When the reaction C4H11O3Si* + H* → Si(nBu)(OH)3 at a full inhibitor layer of butyltrihydroxysilane (bound by Si(nBu)(OH)3 + OH* → SiC4H11O3* + H2O; 4.2 per nm²) on amorphous HfO2 with 6.7 OH/nm² (cell footprint 1.19 nm²) is calculated with transition-state theory on rev-vdW-DF2//r2SCAN+rVV10 (remark: r2SCAN+rVV10 missed its lab check on layers' densities and losses; one patch of a glass that a learned potential made; the loss may only thin the layer; the reference surface relaxed to a lower form), the log10 of the net rate per site in s⁻¹ at 150 °C, ignoring competing reactions is -2.9, the log10 of the net rate per site in s⁻¹ at 250 °C, ignoring competing reactions is 1.8, the log10 of the net rate per site in s⁻¹ at 350 °C, ignoring competing reactions is 4.9 and the log10 of the net rate per site in s⁻¹ at 450 °C, ignoring competing reactions is 7.1. When tetrakis(ethylmethylamido)hafnium adsorbed on TiN(111):NH (one NH in each N site of the next layer to grow) (surface cell area 1.47 nm², p = 10 Pa) is calculated with transition-state theory on r2SCAN+rVV10 (remark: not checked against measurements), the log10 of the equilibrium fractional coverage by the intact molecule at 250 °C, ignoring reactions is -7.0.